Calculated properties

Crystal	Symmetry	Case	Theory	Result
GeSi2	Imm2	at 2 GPa	r2SCANh	computed minimum direct band gap 1.723 eV
rock-salt HgS	-	-	r2SCAN+D4	density of electronic states g(E) within roughly 0.2 eV on either side of the Fermi level 0.398 states/eV per atom; Fermi-surface average of vF 5.361 10⁵ m/s